First-principles data

tetragonal IrO₂ (P4₂/mnm), Be_Ir, rich limits from the elemental reference phases or the onset of spontaneous vacancy formation, neglecting secondary compound phases | r²SCAN (remark: not checked against measurements) | heat of solution of bulk beryllium at the Ir-rich limit -2.16 eV | heat of solution of bulk beryllium at the O-rich limit -5.02 eV
aqueous-phase reaction between HF and Ge(OH)(OGeH₃)₃ forming GeH₃(OH) and GeF(OH)(OGeH₃)₂, 1 M in pure H2O, no dissociation, no explicit solvent waters | r2SCAN-D4/SMD//B3LYP-D4 (remark: checked against only a few measurements; the continuum hydrates HF too weakly) | G(products) − G(reactants) at 25 °C -30.1 kJ mol⁻¹
GeH₄ on bare hex-La₂O₃(0001), intact molecule, surface coverage 0.83 nm^-2 | rev-vdW-DF2//r2SCAN+rVV10 (remark: not checked against measurements) | adsorbate binding energy Eb (more negative = stronger binding) -0.24 eV
amorphous InZnO_x (In/Zn = 1/1), Zn atom (bonded to 4 O; 3.83 Å from the defect) at interstitial H (charge +1; as a hydroxyl; nearest metals In at 2.6 Å, In at 2.6 Å, In at 2.8 Å, Zn at 2.9 Å and Zn at 3.1 Å) | HSE06 on r2SCAN geometries (remark: such values missed their lab check; a learned potential made the glass) | C_Q (e²qQ/h) of ⁶⁷Zn 34.6 MHz
pre-reactive complex for the protonolysis reaction Sn(OH)Cl₃ + H₂O → Sn(OH)₂Cl₂ + HCl in the gas phase, spin singlet | r2SCAN-D4//ωB97X-D3(BJ) (remark: not checked against measurements) | relative enthalpy ΔH at 298 K (isolated reactants taken as zero) -46.4 kJ mol⁻¹
amorphous InGaO_x (In/Ga = 1/2), Ga atom (bonded to 5 O; 3.77 Å from the defect) at an O vacancy with one H 3.6 Å away (charge -1; as H on metal; the missing O was bonded to 1 In and 2 Ga; the metals nearest to the vacant site are In at 1.5 Å, Ga at 1.7 Å, In at 2.5 Å, Ga at 3.0 Å and Ga at 3.3 Å) | r²SCAN (remark: not checked against measurements; a learned potential made the glass; metals trap two of the electrons, and in HSE06 such forms are almost never as stable as charge +1; without the cell's charged background, about 0.2 eV higher per unit of positive charge; with the core hole its sign may differ) | initial-state contribution to the Ga 1s binding energy shift from the average over Ga atoms in the defect-free film -0.21 eV | Ga 1s binding energy shift in the initial-state approximation, relative to the same atom without the defect 0.23 eV
bare AlN(10-10), ordered monolayer of the carboxylic acid C13H23F3O2 (R-COOH → RCOO* + H*, R = 12,12,12-trifluorododecyl, H* on a surface anion), 3.24 molecules per nm², 1 per cell | r2SCAN+rVV10 on rev-vdW-DF2 geometries (remark: not checked against measurements) | SAM formation energy per molecule vs the unfunctionalized surface and gas-phase precursor (negative if exothermic) -5.78 eV
hydroxylated α-Al₂O₃(0001) with 15.3 bridging OH/nm², reaction O-H* + Sb(NMe2)3 → O-Sb(NMe2)2* + HNMe2 (first ligand exchange), 1.37 nm² surface cell | r2SCAN+rVV10 | d(Sb-O) of the new bond, product 1.96 angstrom
a single Co adatom on Cu(111) with Ir in a quarter of its top layer | r2SCAN+rVV10 (remark: not checked against measurements; the added element's arrangement is assumed) | Ea for hopping along the fast-diffusion direction 0.497 eV
H-terminated Ge(110) (one H per surface Ge atom), etch step (*Ge)(*GeH)2GeF + H2O(g) → (*GeH)2GeF(OH) + *GeH (H2O breaking the Ge-Ge back bond), 1.36 nm² surface cell | r2SCAN+rVV10 | ΔE_ZPE, adsorbed reactant to TS -0.11 eV | zero-point correction to the barrier measured from the separated reactants -0.06 eV | zero-point vibrational energy (ZPVE) correction to the pre-reaction adsorption energy 0.06 eV | ZPE correction to the reaction energy (separated reactants → product) -0.02 eV
SiH₄* → SiH₃* + H* on tetragonal MoSi₂(112), Si-terminated, 1.8 C₆H₆ nm⁻² precoverage, surface cell area 1.65 nm² | r2SCAN+rVV10//rev-vdW-DF2 (remark: the same calculation in rev-vdW-DF2 missed its lab check on clean surfaces' barriers; an adsorbed state may be short-lived) | Ea,rev (from separately adsorbed products) 1.22 eV
protonolysis reaction HfI₄(g) + HBr(g) → HfBrI₃(g) + HI(g) | transition-state theory with Eckart tunneling on ωB97M-V//ωB97X-D3(BJ) (remark: this method missed its lab check on rates) | log10 k_HPL at 100 °C (k in cm³/molecule/s) -16.8 | log10 k_HPL at 200 °C (k in cm³/molecule/s) -15.8 | log10 k_HPL at 300 °C (k in cm³/molecule/s) -15.1 | log10 k_HPL at 400 °C (k in cm³/molecule/s) -14.6
CH₂C(O)O* dissociation to CHC(O)O* + H* at the (111) surface of platinum | optB88-vdW//rev-vdW-DF2 (remark: the same calculation in rev-vdW-DF2 missed its lab check) | Ea from the adsorbed reactant 0.69 eV
clean Ru(0001), ordered monolayer of the carboxylic acid C7H5F9O2 (R-COOH → RCOO* + ½ H2, R = 1H,1H,2H,2H-perfluorohexyl), molecular coverage 2.27 nm⁻², 1 per periodic cell | rev-vdW-DF2 (remark: not checked against measurements) | SAM formation energy per molecule vs the unfunctionalized surface and gas-phase precursor (negative if exothermic) -1.68 eV | ΔE_rxn per unit area (vs uncoated surface + gas, negative if exothermic) -3.8 eV/nm² | work function of the bare surface 5.38 eV
zinc-blende GaAs (F4̄3m), O_As–Ga_As complex, q = -1 | r²SCAN | atoms-in-molecules (AIM) charge of one gallium atom 1.8 Å from the defect's center 0.39 e | atoms-in-molecules (AIM) charge of one gallium atom 2.2 Å from the defect's center -0.06 e | Ga Bader charge averaged over 2 atoms located 2.8 Å from the center of the defect 0.90 e | Ga Bader charge averaged over 2 atoms located 3.2 Å from the center of the defect 0.45 e | atoms-in-molecules (AIM) charge of one gallium atom 3.9 Å from the defect's center 0.91 e | As Bader charge averaged over 2 atoms located 4.3 Å from the center of the defect -0.67 e
clean (0001) surface of β-Si₃N₄, C atom (in C5H16NSi2; bonded to 3 H and Si; one of 5 alike) of reacted SiMe3(NHSiMe3) (split into C5H16NSi2 (on N and Si) and CH3 (on Si)), adsorbed at an areal density of 0.67/nm² | PBEsol ΔSCF on r2SCAN+rVV10 geometries (remark: not checked against measurements; the surface is metastable, as it has a lower form; other products may be lower) | core-level C 1s binding-energy shift (relative to C bonded to 3 H and Si in gaseous SiMe3(NHSiMe3)) 0.32 eV
shorted MFM stack of RuAl(110)/o-Hf₀.₅Zr₀.₅O₂(001) (Pca21)/RuAl(110), 8 cation planes thick, ordered alloy, CsCl-type RuAl strained to fit the film, abrupt single-domain model, polarization counted from cubic fluorite, with 1/2 H added for each outermost cation at its top interface | LDA on r2SCAN+rVV10 geometries (remark: not checked against measurements; such voltages were far off in lab checks, mostly with the wrong sign) | top-minus-bottom electron barrier asymmetry at D = 0, expressed as a voltage 0.04 V
gas-phase dissociative electron attachment e⁻ + Nb(O)HEt2 → Nb(O)Et2⁻ (rearranged) + H | B2GP-PLYP-D3(BJ)//ωB97X-D3(BJ) (remark: not checked against measurements; a ground state's spin is unsure) | thermodynamic energy threshold E_thr at 0 K 2.31 eV
an extra Ca atom in amorphous In2O3, Fermi level at mid-gap | r2SCAN+rVV10 on r2SCAN geometries (remark: not checked against measurements; a learned potential made the glass) | most stable charge state 2 e
the gas-phase protolysis Ti(N(CH3)2)4 + (CH3)3CNH2 → Ti((CH3)3CNH)(N(CH3)2)3 + HN(CH3)2 | PBE0-D3(BJ)//ωB97X-D3(BJ) (remark: the same calculation in ωB97M-V missed its lab check on activation energies) | activation enthalpy at 298 K relative to the separated reactants on the singlet surface 42.2 kJ mol⁻¹
gaseous InH2(OSiMe3), name: dihydrido(trimethylsiloxo)indium | G0W0@ωB97X-D3(BJ)//ωB97X-D3(BJ) (remark: not checked against measurements) | ionization energy of occupied level 2, counted from the highest, degenerate levels grouped 11.0 eV | ionization energy of occupied level 3, counted from the highest, degenerate levels grouped 11.8 eV | ionization energy of occupied level 4, counted from the highest, degenerate levels grouped 12.2 eV | ionization energy of occupied level 5, counted from the highest, degenerate levels grouped 13.5 eV | ionization energy of occupied level 6, counted from the highest, degenerate levels grouped 13.8 eV | ionization energy of occupied level 7, counted from the highest, degenerate levels grouped 14.1 eV
reaction Si3H8* → SiH3SiH2* + SiH3* on Si-terminated MnP-type RhSi(011) (axes b < a < c) precovered with 4.4 PF3 per nm², surface cell area 1.58 nm² | rev-vdW-DF2 (remark: this method missed its lab check on clean surfaces' barriers; only an estimate, as no saddle converged) | TS energy vs. gas-phase reactant 0.26 eV
adsorbate-free In₂O₃(111) in the bixbyite structure, surface O atom (bonded to 3 In, and to Hf of the adsorbate; 0.2 Å below the adsorbate-free surface's top heavy atom) beside intact adsorbed HfCp(NMe2)3, adsorbed at an areal density of 0.56/nm² | PBEsol ΔSCF on r2SCAN+rVV10 geometries (remark: its lab check passed, but had no case like this; at best metastable, as a reacted form is lower) | binding energy Eb of the oxygen 1s level with respect to the vacuum level of the surface without adsorbates (calibrated to one measured line) 535.31 eV | EB(O 1s) − EB(substrate O 1s) 0.20 eV
4H-SiC(112̄0) with 3.7 HBr nm⁻² adsorbed on the initially clean surface, reaction HBr(g) → HBr(surface, split or whole), 1.07 nm² surface cell | RPBE//r2SCAN+rVV10 (remark: r2SCAN+rVV10 missed its lab check on metals) | mean energy of reaction for building up this coverage from zero -2.81 eV | average reaction energy from 0.9 per nm² to this coverage -2.84 eV
orthorhombic Hf0.5Zr0.5O2(100) on amorphous SiO2, Hf atom (bonded to 6 O at 2.02 to 2.34 Å; 2.1 Å from the defect's centre; 6.3 Å into the orthorhombic Hf0.5Zr0.5O2 from the interface) at an O vacancy (charge -2; 5.9 Å into the orthorhombic Hf0.5Zr0.5O2 from the interface) in a stack | HSE06 ΔSCF (remark: atoms' shifts narrowly missed their lab check; one small model of the interface; the alloy is an ordered stand-in; the frozen core made Hf's shifts 21% too large in test molecules) | Hf 4f XPS shift relative to the mean line of pristine orthorhombic Hf₀.₅Zr₀.₅O₂ -1.12 eV
amorphous 2:3:1 indium-gallium-zinc oxide, O atom (bonded to 2 In, 1 Ga and 1 Zn; 3.32 Å from the defect) at an O vacancy (charge +2; the missing O was bonded to 1 In, 2 Ga and 1 Zn; nearest metals In at 2.0 Å, Ga at 2.0 Å, Zn at 2.2 Å, Ga at 2.4 Å and Ga at 3.4 Å) | LAK on r2SCAN geometries (remark: such values missed their lab check; a learned potential made the glass; includes a lasting rearrangement of the glass; the sign means little, as η is near 1) | ¹⁷O quadrupole coupling C_Q (eQV_zz/h) -1.91 MHz
α-cristobalite SiO₂(101) at a hydroxyl coverage of 4.9 nm⁻² (one OH per silanol Si), reaction O-H* + BEt3 → O-BEt2* + C2H6 (first ligand exchange), 1.63 nm² supercell | transition-state theory on r2SCAN+rVV10 (remark: this method missed its lab check on barriers) | log10(k/s⁻¹) from the adsorbed state at 100 °C 0.1 | log10(k/s⁻¹) from the adsorbed state at 200 °C 2.6 | log10(k/s⁻¹) from the adsorbed state at 300 °C 4.3 | log10(k/s⁻¹) from the adsorbed state at 400 °C 5.4
wurtzite GaN (P6₃mc), Mn_Ga–As_N complex, charge +2, spin 1, about C3v symmetry, nucleus: As with 1 Mn at 2.23 Å and 3 Ga at 2.32 Å, part of the defect, 2.23 Å from the atom with the most spin | PBEsol on HSE06 geometries (remark: the isotropic part lacks core polarization; in a test radical the isotropic part was over 25% off the all-electron value) | ⁷⁵As isotropic hfcc -19.6 MHz | axial hyperfine interaction parameter b for ⁷⁵As (where A∥ = a + 2b) -16.0 MHz
diamond (Fd-3m) with Al on 1.56% of the C sites (2.8×10²¹ cm⁻³), periodic array of neutral dopants, at the undoped r2SCAN lattice, no spin-orbit coupling | HSE06 on r2SCAN geometries (remark: not checked against measurements; its carriers are neither clearly free nor bound) | minority-spin energy shift of the lowest split CBM component (doped minus undoped) 0.013 eV | spectral weight of the lowest component of the split conduction band minimum in the minority-spin channel 43 % | energy of the second-lowest minority-spin CBM-derived level relative to the undoped CBM 0.128 eV | minority-spin spectral weight of the second-lowest CBM sublevel 51 %
reactant complex of the gas-phase abstraction Ti(CH3CH(CH3)O)4 + OH → Ti(CH3CH(CH2)O)(CH3CH(CH3)O)3 + H2O, spin multiplicity 2 | PBE0-D3(BJ)//ωB97X-D3(BJ) (remark: not checked against measurements) | relative enthalpy ΔH at 298 K (isolated reactants taken as zero) -68.8 kJ mol⁻¹
rutile SnO₂ (P4₂/mnm), Sb_Sn–N_O complex, charge +1, spin 1/2, about Cs symmetry, nucleus: Sb with 5 O at 1.98 to 2.01 Å and 1 N at 2.07 Å, part of the defect, 2.07 Å from the atom with the most spin | DD-PBE0 on HSE06 geometries (remark: the isotropic part lacks core polarization) | ¹²¹Sb Fermi contact hyperfine constant -242 MHz | axial hyperfine parameter b of ¹²¹Sb (A∥ = A_iso + 2b) -9.36 MHz
BHCl* dissociation to BH* + Cl* at the (100) surface of rhodium | harmonic transition-state theory on optB88-vdW//rev-vdW-DF2 (remark: the same calculation in rev-vdW-DF2 missed its lab check on barriers) | log10 of the forward rate constant in s⁻¹ at 200 °C 12.6 | log10 of the forward rate constant in s⁻¹ at 300 °C 12.7 | log10 of the forward rate constant in s⁻¹ at 400 °C 12.7 | lg(k_rev/s⁻¹) at 300 °C, site-normalised, unit coverages 2.2